Simulation summary

K2AcLaSe4 [P2/m] | DFT-r2SCAN | unit-cell parameter a: 7.809 Å | lattice constant b: 4.508 Å | unit-cell edge length c: 8.062 Å | D_calc: 4.698 g cm⁻³ | average distance from each atom to its closest neighbor: 3.142 Å | conventional unit cell angle β: 108.8 °
alpha-NaAlO2 [R-3m] | CAM-B3LYP | computed VBM–CBM gap: 10.24 eV
Ba3In2O6 [I4/mmm], +2% uniaxial strain along [110], other dimensions held | optB88-vdW | computed minimum direct band gap: 1.284 eV
Pb2AuI7 [P-1] | DFT-PBEsol | bulk modulus B: 14 GPa
Sc2HfPt3 [Immm] | SOGGA11 | near-Fermi-level density of states (DOS, window half-width ≈ 0.2 eV): 0.544 states/eV per atom
RuNiCu4 [P4/mmm] | DFT-PBEsol | V/N: 11.5 Å³/atom
LiCaCoH6 [F-43m], +2% biaxial strain in the (110) plane, other dimensions held | DFT-PBEsol | computed VBM–CBM gap: 1.86 eV
B4N2PAs [P3m1], at 12 GPa | TM | V/N: 8.7 Å³/atom